Simulation summary

Task: estimate the SevenNet-l3i5 (machine-learned potential) result for a ruthenium-for-iridium substitution (Ru_Ir) in IrPt2 [P-3m1, no. 164] (1 of 9 replaced).
Answer: substitution energy 0.05 eV

Task: estimate the DFT-PBEsol result for Hf substituting for Ag in phi-AgIn2 [I4/mcm] (1 in 8).
Answer: substitution energy 0.39 eV

Q: What does r2SCAN+rVV10 give for a rhodium-for-iron substitution (Rh_Fe) in LiLa2FeO6 [R-3, no. 148] (1 of 4 replaced) (remark: not the ground state)?
A: The substitution energy is 2.68 eV.

Q: What does WC give for a chlorine-for-sulfur substitution (Cl_S) (next to 3 W) in a sheet of TaW2SnS8 (1 of 32 replaced) (remark: doubtful: it includes the strain energy of another functional's geometry)?
A: The substitution energy is 0.16 eV.

Q: What does PET-OMat-S (machine-learned potential) give for Bi substituting for Mg (site 2 of 2) in MgS [Pmmn] (1 in 24)?
A: The substitution energy is 3.49 eV.

Q: What does DFT (LDA) give for a strontium-for-barium substitution (Sr_Ba) in BaTeS3 [Pnma, no. 62] (1 of 8 replaced) (remark: doubtful: it includes the strain energy of another functional's geometry)?
A: The substitution energy is 0.42 eV.

Q: What does optPBE-vdW give for a copper-for-rhodium substitution (Cu_Rh) in RhPd6Ni [P4/mmm, no. 123] (1 of 4 replaced) (remark: doubtful: it includes the strain energy of another functional's geometry)?
A: The substitution energy is -0.55 eV.

Task: estimate the DFT (LDA) result for I substituting for Se (site 4 of 6) in Cd5HgSe6 [Cm] (1 in 18) (remark: doubtful: it includes the strain energy of another functional's geometry).
Answer: substitution energy 0.45 eV

Q: What does r2SCAN+rVV10 give for a phosphorus-for-nitrogen substitution (P_N) in NH4At [P-43m, no. 215] (1 of 8 replaced)?
A: The substitution energy is 2.19 eV.

Task: estimate the PET-OMat-S (machine-learned potential) result for an aluminum-for-germanium substitution (Al_Ge) (site 3 of 3) in SnGe3SeTe3 [Cm, no. 8] (1 of 18 replaced).
Answer: substitution energy -0.21 eV

Task: estimate the vdW-DF-C09 result for N substituting for O (3-fold site) in AgPd2AuO4 [P2/m] (1 in 12) (remark: doubtful: it includes the strain energy of another functional's geometry).
Answer: substitution energy 2.42 eV

Task: estimate the PET-MAD-S 1.6 (machine-learned potential) result for a silver-for-mercury substitution (Ag_Hg) (next to 4 Te) in Hg2SeTe [R3m, no. 160] (1 of 16 replaced).
Answer: substitution energy 0.50 eV

Task: estimate the DFT-PBEsol result for a zinc-for-aluminum substitution (Zn_Al) in Al2O3 [Pbcn, no. 60] (1 of 16 replaced) (remark: doubtful: the cell isn't fully relaxed).
Answer: substitution energy 5.86 eV

Q: What does BEEF-vdW give for Zr substituting for Ta in TiSi3TaC5 [P3m1] (1 in 4) (remark: doubtful: it includes the strain energy of another functional's geometry)?
A: The substitution energy is -0.02 eV.

Task: estimate the MS-B86bl result for a tin-for-indium substitution (Sn_In) in NiCu2In [P4/mmm, no. 123] (1 of 8 replaced) (remark: doubtful: it includes the strain energy of another functional's geometry).
Answer: substitution energy -0.24 eV

Q: What does PET-OMAD-S (machine-learned potential) give for a silicon-for-sulfur substitution (Si_S) in 2H-TaS2 [P6_3/mmc, no. 194] (1 of 16 replaced) (remark: doubtful: it includes the strain energy of another functional's geometry)?
A: The substitution energy is 3.03 eV.

Q: What does r2SCAN+rVV10 give for a selenium-for-sulfur substitution (Se_S) in SnS [P2_1/m, no. 11] (1 of 16 replaced)?
A: The substitution energy is 0.23 eV.

Task: estimate the DFT-r2SCAN result for a nickel-for-iridium substitution (Ni_Ir) (site 1 of 3) in Ta3Ir5 [Cmmm, no. 65] (1 of 20 replaced).
Answer: substitution energy 0.69 eV

Q: What does DFT (LDA) give for S substituting for As (site 6 of 6) in GaAlBAs3 [Pm] (1 in 24) (remark: doubtful: it includes the strain energy of another functional's geometry)?
A: The substitution energy is 0.34 eV.

Q: What does DFT-r2SCAN give for a carbon-for-nitrogen substitution (C_N) (site 6 of 8) in YScN2 [Pmm2, no. 25] (1 of 16 replaced)?
A: The substitution energy is 4.11 eV.

Task: estimate the mBEEF result for a substitutional Re impurity at the Sn site in stannite Cu2ZnSnS4 (1 in 5) (remark: doubtful: it includes the strain energy of another functional's geometry).
Answer: substitution energy 2.09 eV

Task: estimate the r2SCAN+D3(BJ) result for an antimony-for-tellurium substitution (Sb_Te) in Hf3S5Te [P3m1, no. 156] (1 of 4 replaced).
Answer: substitution energy 1.33 eV

Task: estimate the SevenNet-0 (machine-learned potential) result for a chlorine-for-carbon substitution (Cl_C) in CuBC4N4 [P-43m, no. 215] (1 of 16 replaced).
Answer: substitution energy 2.48 eV

Q: What does DFT-PBEsol give for a palladium-for-niobium substitution (Pd_Nb) (3-fold site) in hexagonal perovskite Ba5Nb4O15 (1 of 4 replaced)?
A: The substitution energy is 9.88 eV.

Task: estimate the GAM result for a tantalum-for-hafnium substitution (Ta_Hf) in CuBiHfS4 [Imma, no. 74] (1 of 4 replaced).
Answer: substitution energy 2.45 eV

Task: estimate the DFT-HSE06 result for an antimony-for-tin substitution (Sb_Sn) (next to 5 S and 1 Te) in Sn4S6SeTe [Cm, no. 8] (1 of 8 replaced) (remark: doubtful: it includes the strain energy of another functional's geometry).
Answer: substitution energy 1.02 eV

Task: estimate the DFT (LDA) result for Zn substituting for In (site 8 of 8) in Mg2In4Ga [P1] (1 in 16) (remark: doubtful: it includes the strain energy of another functional's geometry).
Answer: substitution energy 0.40 eV

Task: estimate the AM05 result for As substituting for P in a sheet of RhPCl2 (1 in 9) (remark: doubtful: it includes the strain energy of another functional's geometry).
Answer: substitution energy 0.82 eV

Task: estimate the SOGGA result for a tungsten-for-molybdenum substitution (W_Mo) (site 2 of 4) in TaMo15 [Pm-3m, no. 221] (1 of 30 replaced) (remark: doubtful: it includes the strain energy of another functional's geometry).
Answer: substitution energy -0.01 eV

Task: estimate the vdW-DF-C09 result for a copper-for-gallium substitution (Cu_Ga) in GaP (1 of 27 replaced) (remark: doubtful: it includes the strain energy of another functional's geometry).
Answer: substitution energy 1.91 eV

Task: estimate the DFT-PBEsol result for an aluminum-for-tin substitution (Al_Sn) (6-fold site) in SrRuSn3 [I4mm, no. 107] (1 of 15 replaced).
Answer: substitution energy 0.20 eV

Q: What does r2SCAN-L give for Cd substituting for Y (site 2 of 2) in CaY2ZrO6 [R3] (1 in 8) (remark: doubtful: it includes the strain energy of another functional's geometry)?
A: The substitution energy is 7.98 eV.